| compound | case | functional | remark | Bader charge on the attacked Al atom [e] | partial charge (Bader) on the leaving O [e] |
|---|---|---|---|---|---|
| non-crystalline Al2SiO5 | reaction Al-O + H2 → Al-H + H-O of one molecule with one Al-O bond, before exposure to the molecule, at one Al–O bond (1.92 Å) selected for a low-lying transition state, attacked Al with 5 O neighbours, leaving O with 3 Al neighbours at 124° and 127° to the bond | r²SCAN+rVV10 | a learned potential made the glass | 2.51 | -1.66 |